First-principles data

formula; space group; system; method; result
3C-SiC; F-43m; Zn on Si's site; DD-RSH-CAM; "distance from the Zn atom to its nearest neighbour, C (charge -2) 2.05 Å; displacement of the Zn atom from the lattice site (charge -2) 0.00 Å"
diamond (C); -; Zn_C defect; HSE06; "distance from the Zn atom to its nearest neighbour, C (charge +1) 1.82 Å; displacement of the Zn atom from the lattice site (charge +1) 0.00 Å; distance from the Zn atom to its nearest neighbour, C (charge 0) 1.78 Å; displacement of the Zn atom from the lattice site (charge 0) 0.05 Å; distance from the Zn atom to its nearest neighbour, C (charge -1) 1.78 Å; displacement of the Zn atom from the lattice site (charge -1) 0.04 Å"